Task: estimate the r2SCAN result for an As vacancy near the interface of Al2O3 on As-terminated In0.5Ga0.5As(001) (3.8 Å into the In0.5Ga0.5As from interface 1, the upper As-terminated (001) face of In0.5Ga0.5As against Al2O3, at a site bonded to 2 Ga + 2 In) (remark: one site in one model; shallow levels aren't counted; includes a wider rearrangement of the stack).
Answer: stable charge across the gap of In0.5Ga0.5As 1 e